diamond cubic Si [No. 227], substitutional aluminum next to substitutional gold, charge -1, spin 1/2, about Cs symmetry, nucleus: Si with 3 Si at 2.32 to 2.37 Å and 1 Au at 2.40 Å, with the most spin, mean of 2 alike / HSE06 (remark: the isotropic part lacks core polarization) / ²⁹Si isotropic hf coupling (Axx + Ayy + Azz)/3: -93.1 MHz / axial component b of the ²⁹Si hyperfine tensor (A∥ = a + 2b): -22.8 MHz
4H-CSi [No. 186], titanium on the silicon site next to a carbon monovacancy, 4H polytype, charge +1, spin 1/2, on the hexagonal site of C and the quasi-cubic site of Si, about Cs symmetry, nucleus: Si with 4 C at 1.89 to 1.91 Å, 3.37 Å from the atom with the most spin / r2SCAN on HSE06 geometries (remark: the isotropic part lacks core polarization) / ²⁹Si isotropic hf coupling (Axx + Ayy + Azz)/3: -12.5 MHz / axial component b of the ²⁹Si hyperfine tensor (A∥ = a + 2b): -0.74 MHz